DFT results

crystal	space group	theory	result	lab value
BaSr3Au4Sn4	C2/m	DFT-r2SCAN	cell volume per atom 29 A^3/atom	-
NiTe	I4/m, No. 87	DFT-PBEsol	incompressibility 88 GPa	NiTe (P63/mmc): bulk modulus = 103 GPa